Computed values

GdScO3 crystallized in a perovskite lattice, (110) film at +2% biaxial strain, space group Pnma, pseudocubic axes a ≤ b by DFT-LDA (remark: the same calculation in r2SCAN+rVV10 missed its lab check; r2SCAN+rVV10 missed a lab check of how strain shifts anatase's soft mode) → soft-mode frequency along a 177 cm-1, soft-mode frequency along b 177 cm-1, soft-mode frequency along c 142 cm-1, soft-mode share of the ionic permittivity along a 0.27, soft-mode share of the ionic permittivity along b 0.27, soft-mode share of the ionic permittivity along c 0.55
rutile TiO2 with 1 Er for Ti and 1 interstitial H in 16 formula units, lowest arrangement found, stress-free, space group P1, the ideal rutile cell's axes a ≤ b by DFT (PBEsol) (remark: the same calculation in r2SCAN+rVV10 missed its lab check; the rutile cell can't hold a distortion that may lower it; the cell is polar, so this may be a frozen ferroelectric's response; undoped rutile TiO2 comes out much too soft) → soft-mode frequency along a 39 cm-1, soft-mode frequency along b 48 cm-1, soft-mode frequency along c 63 cm-1, soft-mode share of the ionic permittivity along a 0.16, soft-mode share of the ionic permittivity along b 0.37, soft-mode share of the ionic permittivity along c 0.30